First-principles data

[HSE06 + SOC] AuSn2As3 (gold tin arsenide) (Cc), positive charge carriers (holes): Seebeck coefficient at 900 K (doping 1e+18 per cm³) = -46 μV/K, Seebeck coefficient at 900 K (doping 1e+19 per cm³) = -40 μV/K, Seebeck coefficient at 900 K (doping 1e+20 per cm³) = 23 μV/K, Seebeck coefficient at 900 K (doping 1e+21 per cm³) = 64 μV/K
[HSE06 + SOC] Ba2Zn3As2O2 (I4/mmm), positive charge carriers (holes): Seebeck coefficient at 900 K (doping 1e+18 per cm³) = 586 μV/K, Seebeck coefficient at 900 K (doping 1e+19 per cm³) = 436 μV/K, Seebeck coefficient at 900 K (doping 1e+20 per cm³) = 250 μV/K, Seebeck coefficient at 900 K (doping 1e+21 per cm³) = 98 μV/K